With PBEsol on rescaled r2SCAN geometries, we obtain for a free-standing (112) nanofilm (thickness 1.09 nm) of NbP [I4₁md] (10 atomic layers thick, inequivalent surfaces, Nb-terminated top covered by an ordered chlorine overlayer at 3.4 atoms nm⁻²) (remark: this method missed its lab check on elements' work functions) an average work function of the top and bottom surfaces of 4.61 eV.
With DD-RSH-CAM, we obtain for a bromine-for-antimony substitution in AlSb [F4̄3m] a shortest Br–Al bond length, q = 0 of 2.53 angstrom and a Br dopant offset from the lattice site at q = 0 of 1.01 angstrom.
Calculations on the etch step *AlF + HF(g) → *AlF-F + H (on 1 N) (HF splitting its H-F bond) on AlN(0001), with three F for every four top Al atoms (at a site with one Al that starts bonded to F at 1.67, N at 1.91, N at 1.93 and N at 1.93 Å, 1.00 nm² cell) with rev-vdW-DF2//r2SCAN+rVV10 (remark: not checked against measurements; a higher saddle may lie on the way; the polar slab has an unscreened field; the saddle covers only a later part of the step; the saddle covers only part of the step) yield an E_a,rev of 0.67 eV.
With B3LYP-D4/C-PCM with no outer waters, we obtain for the aqueous species V(H₃SiO₄)(H₂O)₅²⁺ (octahedral, triplet, ligand bound by 1 O, protonated at O ×3; ligand, in any protonation state: silicate) a bond length r(O-H) at the H bearing the most positive charge of 0.972 angstrom, a zero-point energy of 454.9 kJ mol⁻¹ and a number of atoms coordinated to V of 6.
With LAK on r2SCAN geometries, we obtain for substitutionally Al-doped Zn₂SnO₄ (P₄₁₂₂) (12.5% of Zn sites, 3.1×10²¹ cm⁻³) (neutral dopant in a periodic supercell, site coordinated by 6 O, undoped r2SCAN lattice parameters, without SOC) (remark: not checked against measurements) an E_C(doped) − E_C(undoped) with the host cores aligned of -0.173 eV, a fraction of spectral weight preserved at the conduction band edge of 99 % and a proportion of the CBM wavefunction residing on Al of 2.2 %.
With hybrid DFT (HSE06), we obtain for an O vacancy in amorphous In-Ge oxide (In:Ge = 5:1) (mean over sites) (remark: a learned potential made the glass; not checked against measurements) a lowest single-step vacancy migration energy, charge state +2 of 0.64 eV.
Calculations on an Al atom (in CH3AlClO3; bonded to O and Cl, and to 3 O of the surface) of the adsorbed product of the step O-AlMeCl* + O3 → O-AlCl(OOOMe)* (earlier: AlMe2Cl monomer binds at O-H and loses Me as CH4) on hydroxylated α-Al₂O₃ (0001) facet with bridge-bonded OH at a surface concentration of 15.3/nm² (at a coverage of 0.73/nm²) with r2SCAN ΔSCF on r2SCAN+rVV10 geometries (remark: its lab check passed, but had no case like this; the product may have lower forms) yield an Al 2p3/2 CLS relative to the substrate component of 0.92 eV, an initial-state term of ΔE_B(Al 2p3/2) relative to the substrate line of 0.72 eV and a final-state contribution to the Al 2p3/2 core-level shift relative to the substrate peak of 0.20 eV.
Calculations on a sulfur-for-oxygen substitution next to a gallium vacancy in beta-Ga₂O₃ [C2/m] (mean bond lengths 1.84 Å to the 4 O neighbours of the Ga site and 1.91 Å to the 3 Ga neighbours of the O site, net magnetization 0 μB at charge -1 and 1 μB at charge -2, metastable configuration of charge -1) with DFT (r2SCAN) (remark: the same atoms are lower as another defect; a lower electronic state was found; one charge is never the lowest (negative U); from an extrapolated curve; such values missed their lab check) yield an E(q = -2, R_eq of q = -1) − E(q = -2, R_eq of q = -2) of 2.95 eV.